{"formula": "clean Ru(0001) vs. methylated amorphous SiO2 as a proxy for SiOCH, with Si-CH3 and OH densities of 2.8 and 1.4 nm⁻²", "case": "initial uptake of tricarbonyl(trimethylenemethane)ruthenium after the inhibitor 2,2,6,6-tetramethyl-3,5-heptanedione (enol) (100 Pa; a layer with a one-molecule gap in each cell wherever it stays), under 10 Pa of precursor", "xc": "transition-state theory on rev-vdW-DF2//r2SCAN+rVV10 (no better than guessing on published processes)", "remark": "this method missed its lab check on sticking probabilities; first steps on ideal surfaces, not a film's selectivity; one patch of a glass that a learned potential made; the limits are for a further step that takes 1 s or no time; the slab may have a lower form; this approach missed its lab check on selectivity; uptake on Ru(0001) is rough; uptake on SiOCH may be too low", "lower bound on log10 of the ratio of uptake rates, Ru(0001) to SiOCH, at 250 °C": 9.9, "lower bound on log10 of the ratio of uptake rates, Ru(0001) to SiOCH, at 350 °C": 9.0, "upper bound for the uptake rate on Ru(0001) relative to that on SiOCH, as log10, at 250 °C": 12.3, "upper bound for the uptake rate on Ru(0001) relative to that on SiOCH, as log10, at 350 °C": 13.1}